Calculated properties

With PBEsol, we obtain for K on the Ga site (K_Ga) in zinc-blende gallium monoarsenide (net charge -2, off-centre K in the optimised geometry) (remark: from a small supercell, whose images affect the defect strongly; rough, as an atom is too loosely held to be harmonic) an on-site force constant of K (softest direction) of 2.5 eV/Å², an on-site force constant of K (intermediate direction) of 2.5 eV/Å² and an on-site force constant of K (stiffest direction) of 7.9 eV/Å².

Calculations on K on the Al site (K_Al) in α-aluminum(III) oxide (net charge -2, off-centre K in the optimised geometry) with r2SCAN yield an on-site force constant of K (softest direction) of 7.4 eV/Å², an on-site force constant of K (intermediate direction) of 23.3 eV/Å² and an on-site force constant of K (stiffest direction) of 23.3 eV/Å².